Calculated properties

crystal & symmetry & system & method & vibrational energy ħω of N in the fixed host (lowest of three modes) [meV] & vibrational energy ħω of N in the fixed host (middle of three modes) [meV] & vibrational energy ħω of N in the fixed host (highest of three modes) [meV] \\
\hline
CuAl2 & I4/mcm & N trapped at a vacancy of Cu, N next to 4 Al & r²SCAN & 64 & 67 & 77 \\
Rh & Fm-3m & interstitial N, most stable site, N next to 6 Rh & r²SCAN & 59 & 59 & 59 \\